First-principles data

With optPBE-vdW, we obtain for an isolated sheet of MoReS₃Se (Cm) (1 layer thick) an electronic DOS in a window of about ±0.2 eV centered on the Fermi energy of 0.560 states/eV per atom.
With MACE-MPA-0 (machine-learned potential), we obtain for a Na-on-Cr substitution in chromium gallium carbide MAX phase (1 in every 16 substituted) a substitution energy E_sub of 2.85 eV.
Calculations on the (100) facet of SrCo₂Ga₅ (Immm) (9.9 Å thick film) with r²SCAN yield an electronic DOS in a window of about ±0.2 eV centered on the Fermi energy of 0.658 states/eV per atom.
Calculations on a Ni-on-Cu substitution in Cu₂HgSnS₄ (I-42m) (1 in every 8 substituted) with PBEsol yield a substitution energy E_sub of 0.43 eV.
With r2SCAN+rVV10, we obtain for a neutral Te vacancy defect in SnZnSeTe (Cm) (calculated in a cell of 36 atoms) a mean radial shift ⟨Δr⟩ of the defect's first neighbours (negative if inward) of 0.505 Å and a largest displacement of a host atom of 0.893 Å.
Calculations on the (11-20) facet of ilmenite-type zinc metasilicate (R-3) (7.1 Å thick film) with PBEsol yield a surface energy σ of 1.22 J/m².
Calculations on TaMo₁₅Ga₈C₈ (P3m1) with HSE12s yield an electronic DOS in a window of about ±0.4 eV centered on the Fermi energy of 0.457 states/eV per atom.
Calculations on neutral interstitial Cu in Mg₂Sc₃MnS₈ (R-3m) (calculated in a cell of 28 atoms) with HSE06 yield a net spin magnetization integrated over the cell of 9 μ_B and a maximum site-projected spin moment of 4.294 μ_B.
With PBEsol, we obtain for the (11-20) facet of GdZnPO (R-3m) (7.8 Å thick film) a mean NN distance of 2.264 Å, a vertical distance between the film's topmost and bottommost nuclei of 6.215 Å and a separation of the closest pair of atoms of 2.176 Å.
With r²SCAN, we obtain for the (010) facet of SrPt₂InSb (P2₁/m) (4.5 Å thick film) a mean NN distance of 2.709 Å, a vertical distance between the film's topmost and bottommost nuclei of 2.926 Å and a separation of the closest pair of atoms of 2.606 Å.
Calculations on a slab cut parallel to the (110) plane of SrSiAs₂ (thickness t ≈ 10 Å (ordered-cell indices), P substitution at the outermost As sites) with PBEsol yield a CBM depth below vacuum of 3.06 eV.
With HSE06, we obtain for Ca substituting for Cr in TiCr2 (Fd-3m) (1 in 16) an electronic DOS in a window of about ±0.4 eV centered on the Fermi energy of 0.634 states/eV per atom.